Cu adatom at a close-packed step on Cu(100) with In at alternate step-edge sites
functional: r²SCAN+rVV10
remark: this method missed its lab check on metal adatoms; the added element's arrangement is assumed; one such structure, met by chance
E_ads relative to the isolated atom, incorporated or surface-restructured configuration: -4.072 eV